Calculated properties

PBEsol gives Pd5NiGeSi2 (Amm2) an energy of formation of -0.65 eV/atom.

r²SCAN gives Hf6SeS5 (P-62m) an energy of formation of -1.50 eV/atom.

PBEsol predicts that CaCuSiGe2 (I4mm) has an energy of formation of -0.34 eV/atom.

rMS-RPBEl gives Hf2Zr2As (hafnium zirconium arsenide) (P-3m1) an energy of formation of -0.30 eV/atom.

r²SCAN predicts that ZrMo2SiC4 (P3m1) has an energy of formation of 0.02 eV/atom.

SevenNet-l3i5 (machine-learned potential) predicts that Na3SeF (Pm-3m) has an energy of formation of -1.72 eV/atom.

LDA gives NbMoGe2 (niobium molybdenum germanide) (P3m1) an energy of formation of -0.21 eV/atom.

r2SCAN+D3(BJ)-ATM gives BiScSe2Cl2 (Cm) an energy of formation of -1.50 eV/atom.